DFT results

## Ge(100)-(2×1), with one Cl on each dimer atom, surface Ge atom (bonded to 3 Ge, and to N of the adsorbate; 1.8 Å below the adsorbate-free surface's top heavy atom) beside reacted Hf(NMe2)4 (turned into C8H24ClHfN4 (with Cl from the slab, on Ge)), coverage 0.78 per nm²
r2SCAN ΔSCF on r2SCAN+rVV10 geometries results
remark: its lab check passed, but had no case like this; a 3p hole stands in for the 3d one; other products may be lower
initial-state contribution to the Ge 3d5/2 core-level shift relative to the substrate peak: 0.28 eV